r2SCAN gives Y2AuZn5 (space group Cmcm) an ε2 at 3 eV excluding the intraband (Drude) term of 7.5 and an ε2 at 5 eV excluding the intraband (Drude) term of 7.3.

r2SCAN predicts that WCo2Ni (space group I4/mmm) has an ε2 at 3 eV excluding the intraband (Drude) term of 37 and an ε2 at 5 eV excluding the intraband (Drude) term of 9.3.

r2SCAN gives Zr3Ga (space group #139) an ε2 at 0.5 eV excluding the intraband (Drude) term of 79, an ε2 at 0.75 eV excluding the intraband (Drude) term of 60, an ε2 at 1 eV excluding the intraband (Drude) term of 46, an ε2 at 1.25 eV excluding the intraband (Drude) term of 34, an ε2 at 1.5 eV excluding the intraband (Drude) term of 27 and an ε2 at 2 eV excluding the intraband (Drude) term of 22.

r2SCAN gives NbCoPd (space group #63) an ε2 at 0.5 eV excluding the intraband (Drude) term of 41, an ε2 at 0.75 eV excluding the intraband (Drude) term of 36, an ε2 at 1 eV excluding the intraband (Drude) term of 30, an ε2 at 1.25 eV excluding the intraband (Drude) term of 27, an ε2 at 1.5 eV excluding the intraband (Drude) term of 33 and an ε2 at 2 eV excluding the intraband (Drude) term of 30.